Computed values

Within r2SCAN+D3(BJ), Nb2TiSnS8 in #2 (+1.5% uniaxial strain along [001]) (remark: without LO-TO splitting) is found to have a highest optical phonon frequency at Γ of 341 1/cm.
Within MACE-MPA-0 (machine-learned potential), ordered Ba0.5Sr1.5MgSb2 in #8 is found to have a lowest zone-center optical phonon frequency (negative if imaginary) of 51.27 1/cm.
WTlOI4 in #12 was studied in DFT (r2SCAN) (remark: doubtful: it includes the strain energy of another functional's geometry), where its heat of formation equals -0.9 eV/atom.
yttrium fluorosulfide in #187 (on the lattice of YSeF) was studied in hybrid DFT (HSE06), where its computed bandgap energy equals 2.9 eV.
Within PET-OMat-S (machine-learned potential), CsBe4P3 in P4/mmm is found to have a Hill-averaged shear modulus GH of 38.14 GPa, a Young's modulus (Voigt–Reuss–Hill average) of 91.75 GPa, a stiffness matrix element C11 of 141.6 GPa, a stiffness matrix element C12 of 9.43 GPa, a stiffness matrix element C13 of 23.30 GPa and a stiffness matrix element C33 of 78.94 GPa.
Within BLYP+SOC, Mg4PdAl in #97 is found to have a heat of formation of -0.4 eV/atom.
Within rev-vdW-DF2, B11 TiAu (+2.4% uniaxial strain along [001], other dimensions held) is found to have a computed bandgap energy of 0.0 eV.
ordered Cs0.5Na0.5MgBi in #99 was studied in DFT-PBEsol (remark: doubtful: two programs disagree under PBEsol), where its νH equals 0.309.
RbC2O2 in #12 was studied in DFT (r2SCAN) (remark: doubtful: it relaxed to a cell whose proportions differ from the given one's by over 8%; without LO-TO splitting), where its highest optical phonon frequency at Γ equals 1797 1/cm.
K3BrCl2F6 in #12 was studied in DFT (LDA), where its electron effective mass equals 1.26 m_e.
Within DFT (r2SCAN), ordered Al0.5Ga0.5P in #31 is found to have an ε∞ (isotropic average) of 7.995 and a static refractive index n(0) averaged over directions of 2.828.
Within EV93, LiRhSe2 in #164 is found to have a directionally averaged hole effective mass (harmonic mean) of 0.940 m_e.